Crystal & Symmetry & Case & Functional & Result \\
\hline
ordered GaP0.2Sb0.8 & No. 44 & (100) slab, 6.3 Å slab & sX-LDA & ionization energy 5.2 eV \\
ordered Hf0.5Zr0.5S1.5Se0.5 & No. 12 & 2D slab, 1 monolayer & r2SCAN+D3(BJ) & mean electron effective mass 0.41 m_e \\